Calculated properties

DFT (PBEsol) gives beta-MoB (DFT-r2SCAN optimised structure, c0 < a0 < b0) a product ρλ of resistivity and mean free path (constant mean free path, along a) of 8.77 ×10⁻¹⁶ Ω m², a product ρλ of resistivity and mean free path (constant mean free path, along b) of 7.72 ×10⁻¹⁶ Ω m², a product ρλ of resistivity and mean free path (constant mean free path, along c) of 5.69 ×10⁻¹⁶ Ω m² and a product ρλ of resistivity and mean free path (constant mean free path, from the conductivity's mean over directions) of 7.16 ×10⁻¹⁶ Ω m².